Computed values

At the RPBE//PBE0-D3(BJ) level, the gas-phase reaction RuOF2 → RuOF + F (remark: not checked against measurements; a ground state's spin is unsure) shows a molar reaction enthalpy at 298 K of 428.2 kJ mol⁻¹. At the r2SCAN on r2SCAN+rVV10 geometries level, a C atom (bonded to 3 H and C; one of 3 alike) of gaseous triethylamine (NEt3) (free gas-phase molecule) shows a Bader effective charge of carbon in the ground state of 0.03 e and a Bader atomic charge q(C) in the core-hole final state, hole charge counted of -1.10 e. According to r2SCAN+rVV10, non-defect Zn-O bond near the interface of a-InGa3Zn2O8 covered by a-Al2O3 (0.5 Å into the amorphous InGa3Zn2O8 from interface 2, total charge 0, reaction: among the atoms of Zn-O + H2O, a step that breaks O-Al, Al-O and O-H and forms In-O, O-Al and O-H) (remark: one path at one site in one model; not checked against measurements) has a relative energy of the initial state (zero: separated neutral site and H2O gas molecule) of -0.25 eV and a ΔEFS vs. neutral site + H2O(g) of -0.03 eV. At the r2SCAN+rVV10 level, the etch step (*Si)2(*SiBr)SiBr + HF(g) → (*Si)2(*SiBr)SiF + HBr(g) (HF replacing Br) on (2×1)-reconstructed Si(100) surface with each dimer atom capped by a single Br (computational cell spanning 1.18 nm² in the surface plane) shows a new Si-F bond length in the product of 1.60 angstrom. At the DFT-r2SCAN level, NiAl in Pm-3m (in compression along [100], other stresses relaxed) (remark: past the first instability in r2SCAN) shows a lowest phonon frequency at 12% compressive strain (small-supercell wavevectors, translational modes excluded, negative if imaginary) of -1.85 THz, a lowest phonon frequency at 20% compressive strain (small-supercell wavevectors, translational modes excluded, negative if imaginary) of -3.85 THz and a lowest phonon frequency at 30% compressive strain (small-supercell wavevectors, translational modes excluded, negative if imaginary) of -9.65 THz. According to rev-vdW-DF2, SiH2Cl2 adsorbed on Si-terminated Mo3Si(110) (remark: this method missed its lab check on binding energies; some starts fell apart, so it may be short-lived) has a Gibbs free energy change on adsorption (harmonic) at 200 °C and 10 Pa of -0.29 eV, a Gibbs free energy change on adsorption (harmonic) at 300 °C and 10 Pa of -0.03 eV and a Gibbs free energy change on adsorption (harmonic) at 400 °C and 10 Pa of 0.23 eV. According to optB88-vdW//r2SCAN+rVV10, the reaction Ru(EtCp)2 → C14H17Ru* + H* (by C-H scission, and then H2O leaves to the gas; Ru(EtCp)2 = bis(ethylcyclopentadienyl)ruthenium) at a full inhibitor layer of aniline (bound by aniline + OH* → C6H6N* + H2O; 4.2 per nm²), less one molecule per cell, on OH-covered Cu2O(100) (5.6 bridging OH per nm²), a model for native Cu oxide (cell footprint 1.43 nm²) (remark: not checked against measurements) has a reaction energy to the adsorbed products, relative to the separated reactants of 0.24 eV and a reaction energy between isolated reactants and isolated products of 1.25 eV. According to B2GP-PLYP-D3(BJ)//ωB97X-D3(BJ), H⁻ production by DEA to gas-phase MoHCl4 with MoCl4 as the neutral fragment (remark: not checked against measurements) has a thermochemical threshold at 0 K of 0.78 eV. According to HSE06-D3(BJ)//r2SCAN+rVV10, the reaction O-H* + Hf(NMe2)4 → O-Hf(NMe2)3* + HNMe2 (Hf(NMe2)4 = tetrakis(dimethylamido)hafnium) at a full inhibitor layer of butylphosphonic acid (bound by BuPO3H2 + OH* → PC4H10O3* + H2O; 0.7 per nm²) on methyl-functionalized amorphous SiO2 (model of SiOCH) with 2.8 Si-CH3/nm² and 1.4 OH/nm² (cell footprint 1.45 nm²) (remark: not checked against measurements; one patch of a glass that a learned potential made; the slab may have a lower form) has a reaction energy to the adsorbed products, relative to the separated reactants of -1.70 eV and a reaction energy between isolated reactants and isolated products of -1.05 eV. At the rev-vdW-DF2//r2SCAN+rVV10 level, the reaction H* + H* → H2(g) (recombinative desorption) at facing atoms of two dimer rows (Si-H and Ge-H) on otherwise clean Si(001)-(2×1) surface (cell cross-section 2.36 nm² parallel to the surface) (remark: not checked against measurements; a bare dimer is flat rather than buckled in some state; a state with two lone dangling bonds may have a lower, spin-polarized form; its electronic state is in doubt) shows a reaction energy to the adsorbed products, before desorption of 1.62 eV. At the DFT-r2SCAN level, a Zn atom (bonded to 4 O at 1.95 to 1.99 Å) in reduced-density amorphous InGaZnO4 (ρ = 5.53 g cm⁻³) (quenched structure 8, no defects) (remark: such values missed their lab check; a learned potential made the glass) shows a zinc-67 quadrupolar coupling C_Q of -14.0 MHz and an asymmetry ηQ of the quadrupole coupling tensor of 0.78. At the DFT-r2SCAN level, an O atom (neighbours Ga at 1.85 Å (which has 4 O), Ga at 1.87 Å (3 O), In at 2.19 Å (5 O); 2.65 Å from the defect) at an O vacancy (charge +1; the missing O was bonded to 3 In and 1 Ga; nearest metals Ga at 1.8 Å, In at 2.4 Å, In at 2.5 Å, In at 2.6 Å and Zn at 3.0 Å) in a-InGaZnO (In:Ga:Zn = 1:3:2) (remark: a learned potential made the glass; this form is never the stable one in HSE06) shows a s-channel spin population in the atom's projector augmented-wave sphere of 0.007 electrons and a p-orbital spin population in the atom's PAW sphere of 0.042 electrons. According to LAK on r2SCAN geometries, an O atom (bonded to 3 In and 1 Zn; 3.68 Å from the defect) at interstitial H (charge +1; as a hydroxyl; nearest metals Zn at 2.4 Å, Ga at 2.5 Å, In at 2.6 Å, In at 2.9 Å and Ga at 3.0 Å) in a-InGaZnO (In:Ga:Zn = 3:2:1) (remark: such values missed their lab check; a learned potential made the glass) has a NQCC C_Q for ¹⁷O of 2.52 MHz. At the CCSD(T) with measured sublimation enthalpies and rev-vdW-DF2's formation energy of the solid level, the reaction 3 IrF6(g) + 19/2 SiH3N(CH3)2(g) → Ir3Si5(s) + 9/2 SiF4(g) + 19/2 HN(CH3)2(g) + 19/2 H2(g) shows a ΔrH(298 K) of -51.28 eV. At the PBEsol + Boltzmann transport level, hexagonal aluminum diboride (AlB2) in P6/mmm, No. 191 (remark: the same calculation in r2SCAN missed its lab check) shows an a-axis electron mean free path at 295 K, ρλ/ρph of 29.2 nm, an EMFP at 295 K, ∥ c (ρλ product / phonon-limited resistivity) of 21.0 nm, a λe along a (current-weighted, T = 295 K) of 31.9 nm and a current-weighted electron mean free path along the c axis at 295 K of 26.2 nm. At the DFT-HSE06 level, O_i in monoclinic hafnium oxide in P21/c, No. 14 (M_tot = 1 μ_B at q = -1, M_tot = 0 μ_B at q = -2) (remark: one charge is never the lowest (negative U)) shows a (2−/1−) CTL above the VBM of 2.11 eV and a (2−/1−) CTL below the CBM of 3.61 eV.